Calculated properties

amorphous HfO2 sandwiched between TiN(111) electrodes with 5.2 additional O atoms/nm², mean line of the regular O atoms 3 to 5.5 Å from the metal in the amorphous HfO2 in a stack by PBEsol on r²SCAN geometries (remark: one small model of the interface; the stack has a lower, rebuilt form) → standard deviation of the initial-state O 1s core-level shift across atoms 0.26 eV